Computed values

* Ta2IrAl5 (C2/m): HSE06 N(E) within ~0.2 eV of EF 0.403 states/eV per atom
* TiRh (P4/mmm), -2% biaxial strain in the (001) plane: HSE06 N(E) within ~0.2 eV of EF 0.713 states/eV per atom, Fermi-surface average of vF 5.876 10⁵ m/s
* CaNS3 (R-3): LDA N(E) within ~0.2 eV of EF 0.172 states/eV per atom
* Mg2Sc2Li (I4/mmm), +2% biaxial strain in the (100) plane: r²SCAN (remark: doubtful: the average over energy may be far from the value at the Fermi level itself, and can even change the other way) N(E) within ~0.2 eV of EF 0.914 states/eV per atom
* ScIrFeB2 (I-4m2): LDA N(E) within ~0.2 eV of EF 0.788 states/eV per atom, spin polarisation near the Fermi level -43.86 %, largest atomic spin magnetic moment 1.542 Bohr magnetons
* Nb3CoBi (P21/m): r²SCAN N(E) within ~0.2 eV of EF 0.673 states/eV per atom
* Sr2TiNbO6 (C2/m): LDA N(E) within ~0.2 eV of EF 0.207 states/eV per atom
* Ag2Se3 (Immm): HSE06 N(E) within ~0.2 eV of EF 0.214 states/eV per atom